Simulation summary

## Na2CdGeO4 [I-4, No. 82]
LDA results
electron effective mass: 0.35 electron masses

## Si2H2Cl4 [P21/c, No. 14], +0.5% uniaxial strain along [001]
LDA results
electron effective mass: 1.63 electron masses

## cubic perovskite KYbF3
r2SCAN results
electron effective mass: 0.53 electron masses

## Cd2Zn5S7 [R3m, No. 160]
PBEsol results
electron effective mass: 0.15 electron masses